GGA-PBEsol gives trigonal Ta2Nb3VC3 (P3m1) a density of states within about 0.4 eV of the Fermi level of 0.472 states/eV per atom.